According to r²SCAN+rVV10, amorphous Ge₂₁Te₇₉ (remark: a learned potential made the glass) has a specific mass of 5.49 g cm⁻³.